At the HSE06 on r²SCAN geometries level, an O atom (bonded to 3 In; 2.53 Å from the defect) at an O vacancy holding one H (charge +1; as H on metal; the missing O was bonded to 3 In and 1 Ga; nearest metals In at 2.1 Å, Ga at 2.2 Å, In at 2.2 Å, In at 2.5 Å and In at 3.4 Å) in amorphous ternary oxide containing indium and gallium in a mole ratio of 3 to 1 (remark: such values missed their lab check; a learned potential made the glass) shows a quadrupole coupling C_Q of ¹⁷O of 6.04 MHz.
At the HSE06 level, F on C's site next to vanadium (V, which isn't a vacancy) on Si's site in 4H-SiC in P63mc (in its lowest form at each charge) (remark: not checked against measurements) shows a transition level above the valence band top at a hydrostatic volume change of -1.5% (0/-1) of 2.604 eV, a transition level above the valence band top at a hydrostatic volume change of +1.5% (0/-1) of 2.577 eV, a transition level above the valence band top at -2% biaxial strain in the (001) plane (0/-1) of 2.453 eV, a transition level above the valence band top at +2% biaxial strain in the (001) plane (0/-1) of 2.593 eV, a transition level above the valence band top at -1% strain under uniaxial stress along [100] in the most favourable orientation (0/-1) of 2.586 eV and a transition level above the valence band top at +1% strain under uniaxial stress along [100] in the most favourable orientation (0/-1) of 2.576 eV.
According to TASK, a near-interface V_O–H defect in the a-Al₂O₃/β-Ga₂O₃(2̄01) stack (0.7 Å deep in a-Al₂O₃, measured from interface 2) (remark: one site in one model; the passivant doesn't stay bonded at the defect; its depth differs with its charge; the same calculation in HSE06 missed its lab check) has a transition level above valence band of β-Ga2O3 (+3/+1) of 2.62 eV.
According to r2SCAN, a Na_Ga center in GaN (charge -1, Cs but nearly C3v symmetry, local vibrational mode: the highest of 8, mostly of atoms other than the defect's Na) (remark: may lie within the host's longitudinal optical band) has a share of the mode's kinetic energy (on an N 2.19 Å from the defect's Na, the higher in share of 2 such) of 0.43 and a share of the mode's kinetic energy (on an N 2.19 Å from the defect's Na, the lower in share of 2 such) of 0.33.
At the r2SCAN level, N diffusion along the coincidence interface of Ru(0001) with N-terminated TiN(111) (matched at 16:13 surface cells, rotated by 13.9°, TiN strained by 0.3% and 0.3%) (remark: this method missed its lab check; an idealized interface; some host atoms leave their sites in the lowest form) shows an activation energy including any defect formation (along [2-1-10]) of 1.63 eV, an activation energy including any defect formation (along [01-10]) of 1.63 eV, an activation energy in the easiest direction minus the bulk's of 0.62 eV and an activation energy in the easiest direction minus the bulk's, plus the segregation energy of -0.18 eV.
According to DD-r²SCAN, a Ge_P center in GaP (overall spin moment 1 μB when the defect charge is 0, 0 μB when it is -1) has a mass-weighted displacement ΔQ between the charge states (0/-1) of 1.47 amu^½ Å and a largest displacement of an atom between the charge states (0/-1) of 0.08 Å.
At the PBEsol ΔSCF on HSE06 geometries level, an O atom (bonded to 1 Ga at 1.84 Å, 1 Zn at 1.96 Å and 1 In at 2.05 Å; 1.5 Å from the defect's centre; 5.9 Å into the amorphous In3GaZn2O8 from the interface) at an O vacancy (charge 0; 6.8 Å into the amorphous In3GaZn2O8 from the interface) in a stack of amorphous Al2O3 on amorphous In3GaZn2O8 (remark: atoms' shifts narrowly missed their lab check; one small model of the interface; includes a wider rearrangement of the stack; atoms move off their sites) shows a core-level O 1s binding-energy shift (relative to the mean line inside the amorphous In3GaZn2O8 without the defect) of 0.00 eV, an initial-state part of the O 1s shift (relative to the mean line inside the amorphous In3GaZn2O8 without the defect) of -0.07 eV and a final-state (screening) part of the O 1s shift (relative to the mean line inside the amorphous In3GaZn2O8 without the defect) of 0.07 eV.
At the rev-vdW-DF2 level, Al(CH₃)₃ on the Rh(111) surface at a hexafluoroacetylacetonate precoverage of 1.3 nm⁻² (1.57 nm² cell, hfac: hexafluoroacetylacetonate) (remark: an adsorbed state may be short-lived) shows a shortest bond from adsorbate Al to surface Rh of 2.47 Å, a shortest bond from adsorbate C to surface Rh of 2.15 Å and a longest Al-C bond length within the adsorbate of 2.34 Å.
According to r²SCAN+rVV10, the etch step *TiCl2 + *O + HF(g) + HF(g) → *TiCl2-F + *O-H + HF(g), where F is shared with Ti (HF splitting its H-F bond over TiCl2 and O, with a second HF as the proton's relay) on rutile TiO₂(110) after chlorination to a terminal Cl density of 2.6/nm² and a bridging Cl density of 2.6/nm² (starting coordination of one Ti at the site: 4 O at 1.83, 1.84, 1.96, 2.01 Å + 2 Cl at 2.47, 2.50 Å, A_cell = 1.15 nm²) (remark: includes the strain of a crowded layer; sensitive to the slab's thickness; the saddle covers only a later part of the step) has a Ti-F distance at the transition state (a bond that the reaction forms) of 2.34 Å, a F-H distance at the transition state (a bond that the reaction forms) of 1.42 Å, a O-H distance at the transition state (a bond that the reaction forms) of 2.06 Å, a F-H distance at the transition state (a bond that the reaction breaks, shorter of two) of 0.95 Å, a F-H distance at the transition state (a bond that the reaction breaks, longer of two) of 0.99 Å and a lower bound on the transition state's imaginary frequency of 318 cm-1.
According to r²SCAN ΔSCF on r²SCAN+rVV10 geometries, a Cl atom (bonded to Ta, and to Si of the surface; one of 2 alike) of intact adsorbed TaCl5 on bare CoSi2(111), ending in a Si-Co-Si trilayer (coverage 0.91 per nm²) (remark: not checked against measurements; at best metastable, as a reacted form is lower) has a core-level Cl 2p3/2 binding-energy shift (relative to Cl bonded to Ta in gaseous TaCl5, a mean over 5 such atoms, after adding the adsorbate-free surface's work function) of -1.74 eV, an initial-state part of the Cl 2p3/2 shift (relative to Cl bonded to Ta in gaseous TaCl5, a mean over 5 such atoms, after adding the adsorbate-free surface's work function) of 0.64 eV and a final-state (screening) part of the Cl 2p3/2 shift (relative to Cl bonded to Ta in gaseous TaCl5, a mean over 5 such atoms, after adding the adsorbate-free surface's work function) of -2.38 eV.
According to PBEsol on r²SCAN+rVV10 geometries, the Mo(110)/w-Al₀.₆₇Sc₀.₃₃N(0001)/Mo(110) capacitor in short circuit (8 cation planes thick, ordered alloy with zigzag chains of the rarer cation, bcc Mo strained to fit the film, single domain, with Si in place of all the outermost cations at its top interface) (remark: not checked against measurements; an interface reacted) has a difference between the polarities in the two interfaces' mean electron barrier (polarized up minus down) of 0.44 eV and an energy difference between the polarities (polarized up minus down) of -0.36 J/m².
According to optB86b-vdW, a bilayer of α-In2Se3-type In2S3 (fourfold side down) sliding from AbBcA BcCaB to AbBcA CaAbC stacking (bottom-up stacking notation, uppercase anions) (remark: not checked against measurements; rough, as the gap is nearly or fully closed; a layer's own planes slip at some shifts, so it may keep its form only by symmetry) has a peak interlayer shear stress (out of AbBcA BcCaB stacking) of 400 MPa.
At the RPBE//rev-vdW-DF2 level, the reaction NiCp(NO)* → Ni(NO)* + (Cp)* on Ni/Si-terminated NiSi(111) precovered with 2.6 N(CH3)2 per nm² (1.16 nm² of surface per periodic cell) (remark: the layer rearranges into a higher form than its reference, and a lower one may exist; the path may rise further; only an estimate, as no saddle converged) shows an energy of the transition state relative to the gas-phase reactant of 1.82 eV.
At the optB86b-vdW on r²SCAN geometries level, a Bi_Ti center in TiC in Fm3̄m (chemical-potential range limited by precipitation of the pure elements or by vacancies forming spontaneously, without other compounds as competing phases) (remark: not checked against measurements) shows a solution energy (Ti-rich, Bi from bulk Bi) of 8.52 eV and a solution energy (C-rich, Bi from bulk Bi) of 7.66 eV.
According to HSE06 on r²SCAN geometries, an O atom (bonded to 2 Ga and 1 Zn; 2.95 Å from the defect) at interstitial H (charge -1; as H on metal; nearest metals Ga at 1.6 Å, Zn at 2.0 Å, Ga at 3.1 Å, Zn at 3.1 Å and Zn at 3.2 Å) in amorphous ternary oxide containing gallium and zinc in a mole ratio of 5 to 1 (remark: such values missed their lab check; a learned potential made the glass; usually not the lowest form at this charge; includes a lasting rearrangement of the glass) has a quadrupole coupling C_Q of ¹⁷O of 4.61 MHz.
At the HSE06 level, V_O near the interface of orthorhombic Hf₀.₅Zr₀.₅O₂ with its (100) face on amorphous SiO₂ (3.0 Å beyond interface 1, inside orthorhombic Hf₀.₅Zr₀.₅O₂) (remark: one site in one model; a nearby site is lower; a lower state of another sort isn't counted; this method missed its lab check) shows a transition level above valence band of orthorhombic Hf0.5Zr0.5O2 (+2/+1) of 4.06 eV.
According to r²SCAN+rVV10, the ligand transfer F* + CCl4 → Cl* + CFCl3, which hands Cl to a top Sc atom (originally bonded to 5 F) on fivefold site of ScF₃(100) (simulation cell with a 1.62 nm² cross-section parallel to the surface) (remark: not checked against measurements) has an adsorption energy before reaction (negative if bound) of -0.70 eV, a reaction energy (from the separated reactants to the separated products) of -0.22 eV, a reaction energy (from the separated reactants to the adsorbed products, before desorption) of -0.48 eV and a desorption energy of the gaseous product of 0.26 eV.
According to r²SCAN + one-dimensional multiphonon theory with HSE06 coupling, an Al_As center in AlAs (overall spin moment 2 μB when the defect charge is 0, 1 μB when it is -1) (remark: from an extrapolated curve; other routes probably dominate; such values missed their lab check badly, and real capture can be far faster) has a direct multiphonon capture cross-section at 300 K (electron capture at charge 0) of 1.8e-20 cm² and a direct multiphonon capture cross-section at 300 K (hole capture at charge -1) of 8.3e-20 cm².
At the r2SCAN level, an O atom (bonded to 4 In; 2.87 Å from the defect) at an O vacancy (charge 0; the missing O was bonded to 2 In, 1 Ga and 1 Zn; nearest metals Zn at 1.6 Å, Ga at 1.7 Å, In at 2.4 Å, In at 2.6 Å and In at 3.5 Å) in amorphous In-Ga-Zn oxide (In:Ga:Zn = 2:3:1) (remark: such values missed their lab check; a learned potential made the glass) shows a quadrupole coupling C_Q of ¹⁷O of -1.34 MHz and a field-gradient asymmetry η of 0.72.
According to PBEsol, Si self-diffusion along the Σ3 (112)[1-10] symmetric tilt grain boundary in diamond-cubic Si (charge state q = 0) (remark: not checked against measurements; a filled level lies in the conduction band, so the defect's own charge may not be the cell's) has an activation energy including any defect formation (along [11-1]) of 3.08 eV.
According to r²SCAN-D4/SMD//B3LYP-D4, the aqueous cleavage of the Si-C bond of Si(CH3)(OH)2-CH3 (a cluster model of a low-k organosilicate) by water (3 further explicit waters, in pure water, dissociative path) (remark: this method missed its lab check) has a Gibbs energy of the reactant complex relative to the separated reactants (25 °C) of 6.5 kJ/mol, a Gibbs energy of the first transition state relative to the separated reactants (Si-C breaks and 3 H transfers, 25 °C) of 175.2 kJ/mol, a Gibbs energy of the intermediate relative to the separated reactants (with the bond broken and nothing in its place, 25 °C) of 100.2 kJ/mol and a Gibbs energy of the product complex relative to the separated reactants (25 °C) of -87.7 kJ/mol.
According to DD-r²SCAN, a P_Si center in sinoite (Si₂N₂O) (spin magnetic moments of 1 and 0 μB in charge states -2 and -3, respectively, metastable in charge state -2) (remark: it has rearranged away from the named sites; one charge is never the lowest (negative U); such values missed their lab check) has a relaxation energy (charge -2, from the geometry of charge -3) of 1.01 eV, a Huang Rhys factor (charge -2, from the geometry of charge -3) of 22, an effective phonon energy (charge -2, along the -2/-3 configuration coordinate) of 38 meV, a relaxation energy (charge -3, from the geometry of charge -2) of 1.07 eV, a Huang Rhys factor (charge -3, from the geometry of charge -2) of 22 and an effective phonon energy (charge -3, along the -2/-3 configuration coordinate) of 42 meV.
According to PBEsol, the band of the antisymmetric Si-C stretch of CH3 bonded to Si (mixed with the rock of CH3 bonded to Si; 2 modes per cell) at the reacting site after the step O-H* + SiMe3(NMe2) → O-SiMe3* + HNMe2 on hydroxylated bixbyite-phase Y₂O₃(111) with 3.1 × 10¹⁴ bridging OH per cm² (cell covering 1.9 square nanometres) (remark: such values missed their lab check in r2SCAN+rVV10; the product may have lower forms) has a harmonic wavenumber (intensity-weighted mean) of 647 cm-1.
At the PBEsol + Landauer transport level, Zn at a (112̄4)[11̄00] STGB in hcp Ru (substitutional at Ru site, 1.55 solute atoms/nm²) (remark: the same calculation in r2SCAN missed its lab check on pure metals' clean boundaries; may not be converged) shows a specific resistance added to the clean boundary's of -0.062 fΩ m², a specific resistance of 0.680 fΩ m², a mean electron reflection probability of 54.4 % and a Landauer conductance per area of 0.8003 ×10¹⁵ S/m².
At the r²SCAN-D4//ωB97X-D3(BJ) level, the product complex of the gas-phase protolysis Cu(hfac)(vtms) + HI → Cu(vtms)I + Hhfac (singlet; Hhfac: hexafluoroacetylacetone (enol), hfac: hexafluoroacetylacetonate, vtms: vinyltrimethylsilane, SiC5H12) (remark: not checked against measurements) shows an enthalpy at 298 K relative to the separated reactants of -20.9 kJ/mol.
At the RPBE-D3(0) on r²SCAN+rVV10 geometries level, one CH4 molecule on free-standing monolayer h-BN with a triangular 16-atom hole (ten B and six N) whose 12 rim atoms are replaced by O (the two faces of the relaxed defect are inequivalent, one labelled upper) (remark: r2SCAN+rVV10 missed its lab check on the few such cases measured) shows an adsorption energy (in its physisorption well on the upper side, negative if bound) of -0.119 eV.
At the HSE06-D3(BJ)//r²SCAN+rVV10 with a ωB97M-V cluster correction level, the etch step (*O)SiF3 + NF3(g) → *ONF2 + SiF4(g) (NF3 breaking the last Si-O back bond; once the site has reacted with 1 HF) on a-SiO₂ with 4.1 F atoms/nm² (Si site with initial Si-F bond lengths of 1.56, 1.57 and 1.57 Å and Si-O of 1.61 Å, cleavage of the 1.61 Å bond, 1.45 nm² surface cell) (remark: not checked against measurements; one patch of a glass that a learned potential made; one site of one small amorphous model; the surface is metastable, as it has a lower form) shows an adsorption energy before reaction (negative if bound) of -0.12 eV, a reaction energy (from the separated reactants to the separated products) of -0.11 eV and a reaction energy (from the separated reactants to the adsorbed products, before desorption) of -0.42 eV.
At the HSE06//r²SCAN+rVV10 level, initially bare tetragonal SrTiO3(001), SrO-ended, after adsorbing 14.9 HF per nm² (1.21 nm² cell) (remark: a rebuilt layer, which a real surface needn't reach) shows a shift of the vacuum level from the unmodified surface (against the potential deep in the slab) of 3.15 eV.
According to PBE0-D3(BJ)/SMD//B3LYP-D4 with no outer waters, the aqueous conversion of [Pt(C2H4NO2)(OH)(H2O)] (square planar, singlet, ligand bound by 1 amine N and 1 carboxyl O) to [Pt(C2H4NO2)(OH)(H2O)2] (square planar, singlet, ligand bound by 1 amine N) (balanced by liquid water; ligand, in any protonation state: glycinate) (remark: not checked against measurements) has a standard Gibbs energy change at 25 °C of 35.3 kJ/mol.
According to HSE06 at r²SCAN's lattice, P on Si's site next to a vacancy of Si in ZrSiO4 in I41/amd (charge 0, Cs symmetry) has a mean distance from P to 4 O neighbours (for the defect's P) of 1.540 Å and a bond length O-O (at the defect) of 1.292 Å.
According to G0W0@ωB97X-D3(BJ)//ωB97X-D3(BJ), gaseous Si(OH)(OtBu)2 (name: bis(tert-butoxo)(hydroxo)silicon) (remark: not checked against measurements) has a binding energy of occupied level 13 (counted from the highest, with levels of like energy grouped) of 13.9 eV, a binding energy of occupied level 14 (counted from the highest, with levels of like energy grouped) of 14.1 eV, a binding energy of occupied level 15 (counted from the highest, with levels of like energy grouped) of 14.5 eV, a binding energy of occupied level 16 (counted from the highest, with levels of like energy grouped) of 15.5 eV, a binding energy of occupied level 17 (counted from the highest, with levels of like energy grouped) of 16.3 eV and a binding energy of occupied level 18 (counted from the highest, with levels of like energy grouped) of 16.5 eV.
According to HSE06, the V_O–Mg_Hf complex in ferroelectric orthorhombic HfO₂ (charge -1, spin 1/2, on the O site with 3 Hf at a mean 2.10 Å, about C1 symmetry, nucleus: Mg with 6 O at 2.10 to 2.47 Å, part of the defect, 3.95 Å from the atom with the most spin) (remark: the electron may be partly the host's own; the isotropic part lacks core polarization) has a principal ²⁵Mg hyperfine value (smallest in size) of -12.2 MHz, a principal ²⁵Mg hyperfine value (middle in size) of -12.2 MHz and a principal ²⁵Mg hyperfine value (largest in size) of -14.9 MHz.